Simulation summary

## Al replacing Ta at the (10-11) twin boundary in TaN with the WC structure, substituted for Ta where the boundary is most open, one solute atom per 0.90 nm² of grain boundary
DFT-r2SCAN results
remark: not checked against measurements
impurity segregation energy with respect to a substitutional lattice site in bulk TaN (negative if bound): -1.04 eV